Calculated properties

formula, space group, case, method, remark, result, measured
amorphous In-Zn-O with In:Zn = 5:1, -, "O atom (bonded to 3 In at 2.04 to 2.07 Å), quenched structure 3, no defects", HSE06 on r2SCAN geometries, such values missed their lab check; a learned potential made the glass, C_Q (e²qQ/h) of ¹⁷O 5.36 MHz, -
rutile germanium dioxide, P42/mnm, "W substitutional on Ge, spin magnetic moments of 0 and 1 μB in charge states +2 and +1, respectively", DFT-HSE06, "such barriers missed their lab check, and real ones can be far lower", "electron capture barrier Eb (classical, CCD, initial charge state q = +2) 0.56 eV; Marcus activation energy for electron capture by the defect in charge state +2 0.56 eV; classical h⁺ capture barrier (CCD curve crossing, q_initial = +1) 0.13 eV; Eb (Marcus), hole capture, q = +1 0.12 eV", -
amorphous In-Zn-O with In:Zn = 1:2, -, "Zn atom (bonded to 4 O; 3.47 Å from the defect) at an O vacancy with two H 4.3 Å away (charge 0; as two H on metals; the missing O was bonded to 4 In; the metals nearest to the vacant site are In at 2.2 Å, In at 2.7 Å, In at 2.7 Å, In at 2.9 Å and Zn at 3.0 Å)", DFT-r2SCAN, such values missed their lab check; a learned potential made the glass; includes a lasting rearrangement of the glass, QCC C_Q for Zn-67 24.4 MHz; asymmetry parameter η of the electric field gradient tensor 0.72, -
"bare Si0.5Ge0.5(100), with buckled dimers (p(2×2))", -, "C atom (bonded to 3 H and N; one of 6 alike) of intact adsorbed HfCp(NMe2)3, coverage 0.82 per nm²", PBEsol ΔSCF on r2SCAN+rVV10 geometries, "its lab check passed, but had no case like this; one random arrangement of the alloy; partly dissociated, with a bond stretched by over 18%; at best metastable, as a reacted form is lower", BE(C 1s) relative to E_vac of the surface prior to adsorption (single-line experimental calibration) 289.97 eV, -
Cu substituting for Al at the Σ5 (310)[001] symmetric tilt grain boundary in θ-CuAl2, -, 1.1 solute atoms/nm², DFT-PBEsol, not checked against measurements; may include another fault beside the boundary, "segregation energy at the most favourable site relative to the corresponding bulk CuAl2 site, negative if bound -0.57 eV", -
As impurity at the Σ5 (310)[001] symmetric tilt grain boundary in face-centered cubic Cu, -, "Cu substitutional site, 1.1 Å off the boundary plane, 1 solute/0.81 nm²", DFT-r2SCAN, this method missed its lab check, "solute segregation energy, referenced to a substitutional site in bulk Cu (negative values favour segregation) -0.65 eV", -
"Si-Si bond rupture of SiH2-Si under attack by HF (with H3O⁺) in aqueous solution, on an edge of a ten-atom cage of silicon with H caps, as on a (100) face (cluster model)", -, "3 extra explicit H2O, [preassociated etchant] = 1 M, direct route, no adduct", B3LYP-D4/C-PCM, this method missed its lab check, Gibbs free energy increase at 25 °C between the two points that define the ωB97M-V barrier 154.9 kJ mol⁻¹, -
β-gallium oxide, C2/m, "defect pair of the O vacancy and a Ti substitutional on Ga, 6 O around the Ga site (mean 2.00 Å) and 4 Ga around the O site (mean 2.01 Å), M = 0 μ_B for charge +3, 1 μ_B for charge +2", HISS, one charge is never the lowest (negative U); the pair isn't bound at some charges; such values missed their lab check, "vertical transition energy for radiative electron capture, initial charge state +3 1.07 eV; vertical optical ionization energy, electron to the conduction band, initial charge state +2 3.47 eV", -
amorphous In-Ga oxide (In:Ga = 2:1), -, "Ga atom (bonded to 6 O; 3.94 Å from the defect) at interstitial H (charge -1; as H on metal; nearest metals In at 1.9 Å, In at 1.9 Å, Ga at 2.6 Å, In at 3.2 Å and Ga at 3.3 Å)", LAK on r2SCAN geometries, such values missed their lab check; a learned potential made the glass; usually not the lowest form at this charge; includes a lasting rearrangement of the glass, nuclear quadrupole coupling constant C_Q of ⁷¹Ga -13.0 MHz, -
elementary step SiHCl3* → SiHCl2* + Cl* on the Si termination of tetragonal MoSi2(112) at 14.5 nm⁻² F precoverage, -, cell cross-section 1.24 nm^2, RPBE//rev-vdW-DF2, "the surface itself rearranges; the layer rearranges into a higher form than its reference, and a lower one may exist; an adsorbed state may be short-lived; the layer has a lower arrangement that the search missed; may include a further rebuilding of the surface", activation energy of the reverse reaction from the separately adsorbed products 2.58 eV, -
"clean NiSi(010) (Pnma setting, b the shortest axis)", -, "surface Si atom (bonded to 4 Ni and Si, and to N of the adsorbate; 0.1 Å above the adsorbate-free surface's top heavy atom; one of 2 alike) beside reacted Ta(NMe2)5 (split into C8H24N4Ta (on Ni and Si) and C2H6N (on Ni and Si)), 0.44 nm⁻² coverage", PBEsol ΔSCF on r2SCAN+rVV10 geometries, "its lab check passed, but had no case like this; the thin slab distorts; the surface is metastable, as it has a lower form; other products may be lower", "Si 2p3/2 binding energy (referenced to the Fermi level, calibrated to one measured line) 100.05 eV; ΔEB(Si 2p3/2) relative to the substrate line 0.29 eV", -
oxygen vacancy (V_O) in the vicinity of the HfO2/GaN(0001) interface, -, "1.5 Å inside the a-HfO2 layer, measured from interface 2 with the N-face (000-1) of GaN, site bonded to 3 Hf atoms", HISS, one site in one model; the defect moves or rebonds away from this site; the same calculation in HSE06 missed its lab check, U_eff = E(q+1) + E(q−1) − 2E(q) at q = 0 1.48 eV; U_eff = E(q+1) + E(q−1) − 2E(q) at q = -1 0.36 eV, -
"initially bare α-quartz SiO2(0001), closed by siloxane bridges, after replacing 0.7 O per nm² by S", -, 1.44 nm² cell, r2SCAN+rVV10, from a provisional projection, "back-bond strength as mean ICOHP before modification, Si–O bonds that stay intact at surface Si bonding to 1 added S -9.06 eV; mean ICOHP of the intact Si–O back bonds after modification, for surface Si bonded to 1 added S -8.76 eV", -
iridium monosilicide, Pnma, "freestanding 1.25-nm-thick (101)-oriented thin film, [10-1] transport at 300 K, 18 atomic layers, two Ir-terminated surfaces with an as-cut outer Ir–Si interlayer distance of 0.21 Å", RPBE on rescaled r2SCAN geometries, not checked against measurements; functionals differ widely on its moments, G_ball/W (ΔEF = -0.2 eV) 6.04 G₀/nm; G_ball/W (ΔEF = -0.1 eV) 5.07 G₀/nm; G_ball/W (ΔEF = +0.1 eV) 3.26 G₀/nm; G_ball/W (ΔEF = +0.2 eV) 3.18 G₀/nm, -
penetration of atomic phosphorus into the silicon-terminated (111) surface of C54-phase TiSi2, -, "axes a < b < c, 1.5 P atoms/nm², from the most stable surface site to the most stable site at most 2.15 Å below the surface", RPBE on rescaled rev-vdW-DF2 geometries, not checked against measurements; the clean surface is partly reconstructed; the saddle leads to a state with a displaced host atom, zero-point-exclusive overall barrier height 2.84 eV, -
one tungsten atom adsorbed on a 1T-phase HfSe2 monolayer, -, -, r2SCAN+rVV10, -, "minimum adatom–Se distance at the TS of the lowest-barrier hop 2.41 Å; transition-state height above the clean surface's topmost atom, for the lowest-barrier hop 0.58 Å; net Bader charge at the saddle point of the lowest-energy hopping path 0.60 e; abs(ms) of the adatom from Hirshfeld partitioning, saddle point of the lowest-barrier hop 0.00 μB", -
inward diffusion of N at the Al-terminated NiAl(100) surface, -, "1.5 N atoms/nm², from its most stable site up to 2.15 Å deep to that 2.15 to 4.3 Å deep", rev-vdW-DF2, "not checked against measurements; run without spin, though it may be magnetic", zero-point-exclusive overall barrier height 1.02 eV; ZPE(TS) − ZPE(IS) -0.02 eV; ν0(300 °C) 7.2e+12 s⁻¹, -
gas-phase dissociative ionization e⁻ + SbH2(OtBu) → SbH(OtBu)⁺ + H + 2 e⁻, -, -, B2GP-PLYP-D3(BJ)//ωB97X-D3(BJ), not checked against measurements, 0 K thermochemical threshold energy 9.94 eV, -
MoC, P-6m2, "Si on C's site, rich limits set by the pure elements or spontaneous vacancies, ignoring other compounds", DFT-r2SCAN, not checked against measurements, "solution energy of Si under Mo-rich conditions, relative to bulk Si 2.48 eV; solution energy of Si under C-rich conditions, relative to bulk Si 2.90 eV", -
"Ga(OH)2(H2O)-AsH2 + H2O2 reaction in water (Ga–As bond oxidation, cluster model of GaAs)", -, "extra explicit H2O: 3, etchant: 1 M, path: alternative to the lowest found, mechanism: one-step oxidation", LC-ωPBE-D3(BJ)/SMD//B3LYP-D4, "this method missed its lab check; the metal has fewer neighbors than in many solids, so may react far more easily than its film; the metal may hold too few waters; ωB97M-V's barriers on metals are below measured ones", Gibbs energy of activation at 25 °C taken as the largest increase from the reactants or any preceding minimum 145.4 kJ mol⁻¹, -
amorphous phase of In-Ga-Zn-O with 4:1:1 cation stoichiometry, -, "H atom (neighbours In at 1.86 Å (which has 5 O), In at 1.89 Å (5 O); nearest O at 2.33 and 2.45 Å) at an O vacancy with one H 4.1 Å away (charge -1; as H on metal; the missing O was bonded to 3 In and 1 Ga; the metals nearest to the vacant site are In at 1.6 Å, In at 1.7 Å, In at 2.5 Å, In at 3.3 Å and In at 3.4 Å)", LAK on r2SCAN geometries, "such values missed their lab check, which had only other elements; a learned potential made the glass; it may ionize in a larger cell; metals trap two of the electrons, and in HSE06 such forms are almost never as stable as charge +1", quadrupolar coupling C_Q(²H) 0.053 MHz; asymmetry parameter η of the electric field gradient tensor 0.57, -
β-phase Si3N4 (0001) surface with areal densities of 6.0 OH/nm² and 6.0 NH/nm², -, "band of the bend of OH bonded to Si (3 modes per cell) at the reacting site before the step O-H* + HfCl4 → O-HfCl3* + HCl, supercell cross-section 1.5 nm²", DFT-PBEsol, "not checked against measurements; rough, from few k-points", in-plane infrared intensity Ix + Iy per cell 230 km/mol, -
cobalt, Fm-3m, "(243)-oriented surface, stepped surface with (111) terraces, unreconstructed", RPBE on rescaled PBEsol geometries, not checked against measurements, work function Φ 4.36 eV, "Co (fcc, Fm-3m): work function = 5 eV"
Ni2Si, Pnma, Ge on Si's site, DFT-r2SCAN, not checked against measurements, "defect formation energy of dissolved Ge, chemical potentials fixed by bulk Ge and bulk Si 0.87 eV", -
gas-phase reaction ZnMePh → ZnMe + Ph, -, -, a collision-limit estimate on ωB97M(2)//PBE0-D3(BJ), not checked against measurements, upper bound on log10(k∞/s⁻¹) at 200 °C -21.0; upper bound on log10(k∞/s⁻¹) at 300 °C -14.2; upper bound on log10(k∞/s⁻¹) at 400 °C -9.3, -
an O dangling bond (backed by one Si) with added CH3 near the interface of SiO2 on Si0.75Ge0.25(001) strained to Si, -, 5.4 Å into the amorphous SiO2 from interface 1, DFT-HSE06, "one site in one model; the site was built around H, so may be tight; a lower structure may be missing; not checked against measurements", "binding energy (positive if bound) relative to a free CH3 radical, Fermi level at the VBM of Si0.75Ge0.25 3.72 eV; energy released on binding a free CH3 radical, Fermi level at the middle of the Si0.75Ge0.25 band gap 3.26 eV; ΔEb (positive if bound) relative to a free CH3 radical for EF = E_CBM(Si0.75Ge0.25) 2.81 eV", -
amorphous phase of In-Ga-Zn-O with 1:3:2 cation stoichiometry, -, "Zn atom (bonded to 4 O; 2.42 Å from the defect) at interstitial H (charge +1; as a hydroxyl; nearest metals Ga at 2.3 Å, Zn at 2.4 Å, Zn at 2.5 Å, Zn at 2.7 Å and Ga at 2.9 Å)", HSE06 on r2SCAN geometries, such values missed their lab check; a learned potential made the glass; includes a lasting rearrangement of the glass, QCC C_Q for Zn-67 15.7 MHz, -
4H-silicon carbide, P63mc, "Re substitutional on Si, 4H polytype, charge +2, spin 1/2, on the quasi-cubic site of Si, about C1 symmetry, nucleus: Si with 4 C at 1.87 to 1.94 Å, 3.18 Å from the atom with the most spin", DD-PBE0 on HSE06 geometries, the isotropic part lacks core polarization, ²⁹Si Fermi contact term -28.9 MHz; ²⁹Si anisotropic hyperfine parameter b (with A∥ = a + 2b) -2.93 MHz, -
oxidative attack of aqueous HO2⁻ on the Ge–Si bond of the Ge(OH)2F–SiH3 cluster model of SiGe, -, "stepwise oxidation mechanism, 3 additional explicit waters, etchant concentration 1 mol/L", ωB97M-V/SMD//B3LYP-D4, this method missed its lab check, "electronic energy of the second transition state relative to the separated reactants (Si-O forms and Ge-O breaks) -57.2 kJ/mol; electronic energy of the third transition state relative to the separated reactants (Ge-O forms, Ge-Si breaks, O-O breaks and H transfer) -58.0 kJ/mol", -
adsorbate-free Ru(0001), -, "band of the C-O stretch of O bonded to C and Ru (the higher in wavenumber of 2 such; one mode per cell) at the reacting site after the step W(CO)6 → W(CO)5* + CO*, supercell cross-section 1.0 nm²", r2SCAN+rVV10, not checked against measurements; the product may have lower forms, "infrared intensity I⊥ (per cell, field perpendicular to the surface plane) 1.6 km/mol", -
bilayer of α-In2Se3-type Al2Se3 (fourfold side up) on α-In2Se3-type Al2Se3 (fourfold side down) in AbBcA BcAaB stacking, -, "registry given bottom first, anions in caps", HSE06 on r2SCAN+rVV10 geometries, not checked against measurements, calculated electronic band gap 2.32 eV, -
cubic scandium oxide, Ia-3, Se substitutional on O, DFT-r2SCAN, -, "shortest Se–O bond length, q = +6 1.72 Å; off-centre displacement of the Se atom at charge +6 2.16 Å; shortest Se–O bond length, q = +4 1.78 Å; off-centre displacement of the Se atom at charge +4 1.76 Å; shortest Se–O bond length, q = +2 1.85 Å; off-centre displacement of the Se atom at charge +2 0.76 Å", -